Formula & Symmetry & Method & Valence-band separation Ev1 − Ev2 [eV] \\
\hline
SmHoO2Se & P21/m & r2SCAN & 0.10 \\
triclinic C13H15NO5 & No. 2 & r2SCAN+rVV10 & 0.09 \\
monoclinic BaTe3O7 & No. 14 & r2SCAN & 0.00 \\
triclinic KBr4 & No. 2 & r2SCAN+rVV10 & 0.01 \\
NaBaPdH3 & P63/mmc & r2SCAN & 0.50 \\
orthorhombic CuLaBaTeSeS & No. 62 & r2SCAN+rVV10 & 0.01 \\
orthorhombic ordered Mg0.5Zn0.5Te & No. 33 & r2SCAN+rVV10 & 0.00 \\
orthorhombic In2CaSe4 & No. 63 & r2SCAN+rVV10 & 0.00 \\
Rb3Tb3TeS8 & R-3m & r2SCAN+rVV10 & 0.51 \\
cubic Rb3SbS3 & No. 198 & r2SCAN+rVV10 & 0.00 \\
monoclinic HoLaNa2Te4 & No. 10 & r2SCAN+rVV10 & 0.00 \\
C18H14Cl2N2Zn & P-1 & r2SCAN+rVV10 & 0.00 \\
tetragonal CdFrP & No. 129 & r2SCAN+rVV10 & 0.00 \\
trigonal SnInCsCl6 & No. 149 & r2SCAN+rVV10 & 1.48 \\
Cs2MgSnBr6 & Fm-3m & r2SCAN+rVV10 & 0.88 \\
orthorhombic C10H18N4O3 & No. 63 & r2SCAN+rVV10 & 0.00 \\
orthorhombic UFrSbO6 & No. 74 & r2SCAN & 0.16 \\
Tl2SrCaCl6 & R3 & r2SCAN+rVV10 & 0.02 \\
monoclinic SbBO3 & No. 15 & r2SCAN+rVV10 & 0.00 \\
Li2AuPS4 & I-4 & r2SCAN & 0.11 \\
tetragonal NiNa2H4 & No. 139 & r2SCAN & 0.33 \\
monoclinic C13H17NO4S & No. 4 & r2SCAN+rVV10 & 0.00 \\
BiZn2VO6 & P-1 & r2SCAN & 0.01 \\
K2CdP2O7 & C2/c & r2SCAN & 0.00 \\